PBEsol on HSE06 geometries predicts that an yttrium–lithium defect pair (Y_{Al}–Li_{Al}) in wurtzite aluminium nitride (charge -1, spin 1/2, about Cs symmetry, nucleus: Al with 4 N at 1.84 to 1.91 Å, 1.84 Å from the atom with the most spin, mean of 2 alike) (remark: the isotropic part lacks core polarization) has an isotropic hyperfine parameter a for ²⁷Al of -17.6 MHz and a ²⁷Al anisotropic hyperfine constant b (A∥ = a + 2b) of 0.66 MHz.